Computed values

Task: estimate the ωB97X-D3(BJ) result for gaseous Si5H12 (name: neopentasilane).
Answer: Hirshfeld charge on the central silicon -0.04 e and Hirshfeld charge on each silyl ligand 0.01 e

Q: What does ωB97X-D3(BJ) give for gaseous SiH(SiH3)2 (name: hydridobis(silyl)silicon)?
A: The Hirshfeld charge on the central silicon is 0.07 e, the Hirshfeld (stockholder) charge of the terminal H directly attached to the central Si is -0.06 e, the Hirshfeld charge on each silyl ligand is 0.00 e, the Hirshfeld spin population on the central Si atom is 0.75, the Hirshfeld spin population on the terminal H atom bonded to the central Si is 0.03 and the Hirshfeld spin population on each silyl ligand is 0.11.

Task: estimate the ωB97X-D3(BJ) result for gaseous SiCl2(OSiMe3)⁺ (singlet, cation of: dichloro(trimethylsiloxo)silicon).
Answer: Hirshfeld charge on the central silicon 0.69 e, Hirshfeld (stockholder) charge of each Cl atom 0.09 e and Hirshfeld charge on the trimethylsiloxo ligand 0.13 e

Q: What does ωB97X-D3(BJ) give for gaseous Si(SiH3)Cl2 (name: dichloro(silyl)silicon)?
A: The Hirshfeld charge on the central silicon is 0.19 e, the net charge on the silyl ligand from Hirshfeld analysis is 0.04 e, the Hirshfeld (stockholder) charge of each Cl atom is -0.12 e, the Hirshfeld spin population on the central Si atom is 0.66, the integrated Hirshfeld spin density on the silyl group is 0.14 and the Hirshfeld ρs per Cl atom is 0.10.